Simulation summary

With r2SCAN, we obtain for Pd<sub>2</sub>ZnBi (space group P4/mmm) a ρλ along the worst axis of 16.2 ×10⁻¹⁶ Ω m².

With HSE06, we obtain for Ag<sub>6</sub>ZnF<sub>12</sub> (space group R-3) a calculated bandgap E<sub>g</sub> for a single spin orientation of 4.39 eV.

With r2SCAN, we obtain for NiMnNp<sub>2</sub>S<sub>5</sub> (space group Cmc2<sub>1</sub>) an average volume per atom of 19.4 Å³ per atom.

Calculations on Tl<sub>5</sub>Sb<sub>2</sub>Br<sub>12</sub> (space group C2/m) with r2SCAN+rVV10 yield a main component V<sub>zz</sub> of the EFG tensor at Sb of -11.0 ×10²¹ V/m², an EFG asymmetry parameter η at the Sb site of 0.21, a magnitude of the Sb quadrupole coupling constant of 145 MHz and a position of the highest-frequency peak in the antimony NQR spectrum of 43.1 MHz.